{"formula": "Sr2Ca2SbAsO", "sg": "I4mm", "xc": "r2SCAN+rVV10 and r2SCAN", "longitudinal piezoelectric e constant maximised over direction [C m⁻²]": 0.65, "effective d_33 along the optimum direction [pC/N]": 8.2, "largest shear piezoelectric strain coefficient [pC/N]": 8.0, "absolute value of the hydrostatic piezoelectric charge coefficient [pC/N]": 3.9, "maximum g_33 over all directions [mV m/N]": 51.0, "square of the maximum thickness-mode electromechanical coupling factor [%]": 2.9}